Simulation summary

- the reaction Si2* → 2 Si* on Si-terminated tetragonal MoSi2(112): harmonic transition-state theory on RPBE//rev-vdW-DF2 (remark: the saddle has no imaginary mode on a rigid slab; the surface itself rearranges) log10 of the backward rate constant in site⁻¹ s⁻¹ at 300 °C and unit coverages 10.7